formula, symmetry, system, method, magnetic moment [μB/atom]
Al₃Cu₇Ru₂, I-4m2, +3% biaxial strain in the (001) plane, DFT-PBEsol, 0.00
SmNaRb₂Cl₆, Fm-3m, on the lattice of Cs2NaSmCl6, PBEsol+SOC, 0.50
FeAsO₄, C2, on the lattice of FePO4, DFT-PBEsol, 0.00
SnCoAg₂S₄, I-4, +1% biaxial strain in the (001) plane, r2SCAN+rVV10, 0.00
Ni₃MnSc₂, Cmmm, -, DFT-r2SCAN, 0.74
CuCa₂SrSi₂O₈, P-3m1, -, DFT-HSE06, 0.07
CuGeF6, P-3, -, BEEF-vdW, 0.20
MnCuO₂, P-1, -2% uniaxial strain along [100], DFT-r2SCAN, 0.00